First-principles data

## ordered Al0.5Ga0.5As [#8]
DFT (PBEsol) results
length of lattice vector a: 14.91 Å
unit cell dimension b: 4.012 Å
c-axis lattice parameter: 9.579 Å

## magnesium gallium oxide [#141], Cu_Mg, on 1 of 4 sublattice sites
DFT (PBE) results
length of lattice vector a: 5.986 Å
c-axis lattice parameter: 8.442 Å
average distance from the dopant site to its 4 nearest neighbors: 2.000 Å
volumetric strain based on volume per atom: 0.041 %

## In3Al2NAs4 [Cm], Ga substituting for Al (site 2 of 2), 1 in 6
DFT (PBEsol) results
length of lattice vector a: 6.980 Å
unit cell dimension b: 4.027 Å
c-axis lattice parameter: 16.76 Å
average distance from the dopant site to its 4 nearest neighbors: 2.456 Å
volumetric strain based on volume per atom: -0.032 %

## ordered W0.5Mo0.5S2 [#160], P_S (site 4 of 4), on 1 of 16 sublattice sites
r²SCAN+D3(BJ) results
length of lattice vector a: 3.185 Å
c-axis lattice parameter: 36.15 Å
average distance from the dopant site to its 3 nearest neighbors: 2.402 Å
volumetric strain based on volume per atom: -1.296 %

## FeNiB2 (iron nickel boride) [#31], Mn_Fe, doped with 25% manganese
DFT (PBE) results
length of lattice vector a: 2.962 Å
unit cell dimension b: 5.431 Å
c-axis lattice parameter: 3.979 Å
average distance from the dopant site to its 7 nearest neighbors: 2.132 Å
volumetric strain based on volume per atom: 1.183 %

## BiSb3Te6 [#8], Cl_Te (site 4 of 6), on 1 of 18 sublattice sites
PBE+D3(BJ) results
length of lattice vector a: 7.514 Å
unit cell dimension b: 4.350 Å
c-axis lattice parameter: 19.70 Å
average distance from the dopant site to its 3 nearest neighbors: 2.974 Å
volumetric strain based on volume per atom: -0.412 %

## perovskite rubidium trifluoromanganate [#221], Cr_Mn, on 1 of 8 sublattice sites
DFT (PBEsol) results
length of lattice vector a: 4.223 Å
average distance from the dopant site to its 6 nearest neighbors: 2.085 Å
volumetric strain based on volume per atom: -0.119 %

## pyrite-type CdS2, Se_S, on 1 of 16 sublattice sites
DFT (r2SCAN) results
length of lattice vector a: 6.371 Å
average distance from the dopant site to its nearest neighbor: 2.217 Å
volumetric strain based on volume per atom: 1.043 %

## MoAlB (molybdenum aluminum boride) [#15]
DFT (r2SCAN) results
length of lattice vector a: 3.205 Å
unit cell dimension b: 13.97 Å
c-axis lattice parameter: 3.098 Å

## Rb2Zn3GeAs4 [C222]
DFT (PBEsol) results
length of lattice vector a: 5.763 Å
unit cell dimension b: 14.57 Å
c-axis lattice parameter: 5.756 Å

## half-Heusler LiInSn [F-43m], Pb substituting for In, 1 in 8
DFT (PBE) results
length of lattice vector a: 6.828 Å
average distance from the dopant site to its 4 nearest neighbors: 3.041 Å
volumetric strain based on volume per atom: 2.233 %

## ordered GaTe0.5Se0.25S0.25 [#156], Cl_S, on 1 of 4 sublattice sites
PBE+D3(BJ) results
length of lattice vector a: 3.929 Å
c-axis lattice parameter: 16.05 Å
average distance from the dopant site to its 3 nearest neighbors: 2.687 Å
volumetric strain based on volume per atom: 1.327 %

## ordered Sn0.2Si0.8C [#160], B_C (site 2 of 5), on 1 of 15 sublattice sites
DFT (PBE) results
length of lattice vector a: 3.203 Å
c-axis lattice parameter: 39.76 Å
average distance from the dopant site to its 4 nearest neighbors: 1.978 Å
volumetric strain based on volume per atom: 1.423 %

## Al2AsP [P-4m2]
DFT (PBEsol) results
length of lattice vector a: 3.941 Å
c-axis lattice parameter: 5.576 Å

## ordered W0.5Mo0.5N [#156], In_Mo, on 1 of 9 sublattice sites
DFT (PBEsol) results
length of lattice vector a: 2.949 Å
c-axis lattice parameter: 6.273 Å
average distance from the dopant site to its 4 nearest neighbors: 2.371 Å
volumetric strain based on volume per atom: 2.113 %

## LiCoAs [P4/nmm]
DFT (PBEsol) results
length of lattice vector a: 3.691 Å
c-axis lattice parameter: 6.068 Å